Calculated properties

| crystal | symmetry | system | functional | remark | result | observed |
|---|---|---|---|---|---|---|
| MgCdZn2O4 | Pm | - | DFT-PBE | - | enthalpy of formation -1.62 eV per atom | - |
| WC-type vanadium(IV) carbide | - | (11-20) slab, 8.4 Å film | DFT-PBEsol | - | mean density of states in a window of roughly ±0.2 eV centred on EF 0.632 states/eV per atom; spin polarisation in the vicinity of the Fermi level -7.45 %; maximum local spin moment 0.359 μ_B | - |
| ilmenite-type zinc metagermanate | R-3 | - | DFT-PBE | - | cell length a 5.045 Å; c-axis lattice parameter 14.08 Å | a = 4.957, c = 13.86 Å (ilmenite type, high-pressure phase) |
| ZrNbN2 | P-6m2 | (11-20) surface, 4.6 Å film | DFT-PBE | - | surface energy 2.29 J m⁻² | - |
| A-type lanthanum sesquioxide | - | - | DFT-PBE | - | cell length a 3.943 Å; c-axis lattice parameter 6.191 Å | a = 3.938, c = 6.128 Å (hexagonal A-type) |
| NaLiTaNbS6 | R3 | - | AM05 | - | energy of mixing ΔE_mix (reference states: Li2TaNbS6 and Na2TaNbS6, both in space group R3) 9.317 meV atom⁻¹ | - |
| Cd3MnS4 | I-42m | Ga substituting for Cd (site 2 of 2), 1 in 12 | DFT-PBE | doubtful: the moment doesn't fit the electron count, so bands are partly filled on this k-mesh | net spin magnetic moment per cell 19.22 μ_B; maximum local spin moment 4.054 μ_B | - |
| ZrN | Immm | - | DFT-r2SCAN | - | mean density of states in a window of roughly ±0.4 eV centred on EF 0.326 states/eV per atom | - |
| HfTaSe4 | P2/m | sheet, 2 layers | PBE+D3(BJ) | - | mean density of states in a window of roughly ±0.2 eV centred on EF 0.387 states/eV per atom | - |
| Cd2ZnSeTe2 | P3m1 | (11-20) slab, 6.6 Å film | PET-OMat-S (machine-learned potential) | - | surface energy 0.23 J m⁻² | - |
| Ag2IBr | P4/nmm | (100) slab, 6.4 Å film | PBE+D3(BJ) | - | computed smallest direct gap 0.498 eV | - |
| TiTaSi4 | F222 | - | DFT (LDA) | - | cell length a 4.756 Å; lattice parameter b 8.216 Å; c-axis lattice parameter 8.519 Å; ρ 6.806 g/cm^3; average nearest-neighbor distance ⟨dNN⟩ 2.519 Å; minimum atomic pair distance r_min 2.502 Å | - |